With DFT (r2SCAN), we obtain for monoclinic Sc4O3SeS2 (space group C2) (remark: doubtful) an electron effective mass of 1.93 electron masses.
With DFT-PBEsol, we obtain for rhombohedral ScInO3 (space group R32) an electron effective mass of 0.33 electron masses.
With rev-vdW-DF2, we obtain for a two-dimensional (2D) nanosheet of monoclinic CrCl3 (1 layer) (remark: doubtful) an electron effective mass of 3.25 electron masses.
Calculations on hexagonal K2NaSb (space group P63mc) with DFT (r2SCAN) yield an electron effective mass of 0.14 electron masses.
With DFT-PBEsol, we obtain for a sheet of 1T-HfS2 (space group P-3m1) (1 layer) an electron effective mass of 0.41 electron masses.
Calculations on rhombohedral SiGe5N8 (space group R-3m) with TPSS yield an electron effective mass of 0.31 electron masses.
Calculations on triclinic Al5InP3As3 (space group P1) with DFT-PBE (remark: doubtful) yield an electron effective mass of 0.34 electron masses.
With DFT-PBEsol, we obtain for orthorhombic Ga2AsCl (space group Pmn21) (remark: doubtful) an electron effective mass of 0.43 electron masses.
Calculations on Hf2CoCuGe2 (space group R3m) with DFT (r2SCAN) yield an electron effective mass of 0.50 electron masses.
Calculations on KBiO3 (space group R-3) with PBEsol+D3 yield an electron effective mass of 0.48 electron masses.
Calculations on a two-dimensional (2D) nanosheet of 1T-SnSe2 (5 layers) with PBE+D3(BJ) yield an electron effective mass of 0.33 electron masses.
Calculations on monoclinic Ca2ZrTiO6 (space group C2/m) with PBE+U yield an electron effective mass of 0.86 electron masses.
With DFT-PBE, we obtain for LiZnP (space group F-43m) an electron effective mass of 0.32 electron masses.
With DFT-PBEsol, we obtain for alpha-cristobalite GeO2 an electron effective mass of 0.45 electron masses.
With r2SCAN+D4, we obtain for monoclinic In6TeSe2S3 (space group Cm) an electron effective mass of 0.15 electron masses.
Calculations on a two-dimensional (2D) nanosheet of 3R-MoS2 (space group R3m) (4 layers) with PBE+D3(BJ) yield an electron effective mass of 0.74 electron masses.